First-principles data

Within DFT-PBE, CsSrFe4As4 (C2/m) is found to have a magnetization M of 0.18 μB/atom. Ni3GeO5 (P4/nmm) was studied in DFT-r2SCAN, where its magnetization M equals 0.00 μB/atom.